First-principles data

When WMoN (I-4m2) is calculated with DFT (PBEsol), the density of states within about 0.2 eV of the Fermi level is 0.644 states/eV per atom, the Drude plasma energy (mean over directions) is 5.271 eV, the Drude plasma energy (in the basal plane) is 5.582 eV, the Drude plasma energy (along c) is 4.587 eV, the resistivity times mean free path, ρλ (mean over directions) is 8.080 10⁻¹⁶ Ω m² and the resistivity times mean free path, ρλ (in the basal plane) is 7.281 10⁻¹⁶ Ω m².

We ran DFT (PBEsol) on ZnIn2 (Fm-3m) and found that its density of states within about 0.2 eV of the Fermi level is 0.361 states/eV per atom, its mean Fermi velocity is 13.39 10⁵ m/s, its shear modulus (Hill average) is 13.30 GPa, its Young's modulus (Hill average) is 36.64 GPa, its elastic constant C11 is 70.82 GPa and its elastic constant C12 is 39.14 GPa.

We ran PBE+D4 on B2 MgAg (at a pressure of 10 GPa) and found that its density of states within about 0.2 eV of the Fermi level is 0.268 states/eV per atom, its mean Fermi velocity is 13.09 10⁵ m/s, its Drude plasma energy (mean over directions) is 8.802 eV and its resistivity times mean free path, ρλ (mean over directions) is 8.698 10⁻¹⁶ Ω m².

When CuAl intermetallic (P6<sub>3</sub>/mmc, no. 194) is calculated with r2SCAN meta-GGA, the density of states within about 0.2 eV of the Fermi level is 0.299 states/eV per atom, the mean Fermi velocity is 7.535 10⁵ m/s, the shear modulus (Hill average) is 51.21 GPa, the Young's modulus (Hill average) is 134.9 GPa, the elastic constant C11 is 176.5 GPa and the elastic constant C12 is 101.7 GPa. In the lab, CuAl (body-centred orthorhombic) shows a Young's modulus of 138 GPa.

When the lanthanum ruthenium silicide LaRu<sub>2</sub>Si<sub>2</sub> (I4/mmm, no. 139) is calculated with DFT (PBE), the density of states within about 0.2 eV of the Fermi level is 0.445 states/eV per atom.

When the niobium tantalum vanadium carbide NbTa<sub>2</sub>VC<sub>4</sub> (P4/mmm, no. 123) is calculated with DFT (PBEsol), the density of states within about 0.2 eV of the Fermi level is 0.440 states/eV per atom, the shear modulus (Hill average) is 216.0 GPa, the Young's modulus (Hill average) is 531.9 GPa, the elastic constant C11 is 713.1 GPa, the elastic constant C12 is 137.7 GPa and the elastic constant C13 is 139.9 GPa.

We ran DFT (PBE) on the hafnium niobium nitride Hf<sub>2</sub>NbN<sub>3</sub> (P-3m1, no. 164) and found that its density of states within about 0.2 eV of the Fermi level is 0.335 states/eV per atom.

We ran DFT-LDA on rock-salt LaP (Fm-3m) (at 2 GPa) (remark: doubtful) and found that its density of states within about 0.2 eV of the Fermi level is 0.126 states/eV per atom.

When Zn<sub>2</sub>Pb intermetallic (Fm-3m, no. 225) is calculated with DFT (PBEsol), the density of states within about 0.2 eV of the Fermi level is 0.293 states/eV per atom, the mean Fermi velocity is 10.52 10⁵ m/s, the elastic constant C11 is 37.48 GPa, the elastic constant C12 is 48.00 GPa and the elastic constant C44 is -4.59 GPa.

We ran WC on AlB2-type yttrium diboride (-1.5% equibiaxial strain in (10-10)) and found that its density of states within about 0.2 eV of the Fermi level is 0.328 states/eV per atom, its mean Fermi velocity is 5.930 10⁵ m/s, its energy relative to the unstrained cell is 7.494 meV/atom and its mean in-plane stress, positive in tension is -6.736 GPa.

When TaWMo<sub>2</sub> intermetallic (Fm-3m, no. 225) is calculated with DFT (PBE), the density of states within about 0.2 eV of the Fermi level is 0.466 states/eV per atom.

When Ti2Li (P63/mmc) is calculated with DFT-LDA, the density of states within about 0.2 eV of the Fermi level is 1.903 states/eV per atom and the largest spin moment on one atom is 0.000 μB.